DFT results

formula & space group & system & method & result \\
\hline
Hf₄N₃ & R3m, #160 & B_N center (site 1 of 3), 8.33% B substitution & DFT-PBEsol & cell parameter a 3.182 Å; length of lattice vector c 31.48 Å; average nearest-neighbor distance at the 6-coordinate dopant site 2.279 Å; relative change in volume per atom 1.299 % \\
ordered Si₀.₅Ge₀.₅ & P3m1, #156 & S_Ge center (site 1 of 3), 1-in-12 replacement & DFT-PBEsol & cell parameter a 3.938 Å; length of lattice vector c 9.421 Å; average nearest-neighbor distance at the 4-coordinate dopant site 2.415 Å; relative change in volume per atom -0.895 % \\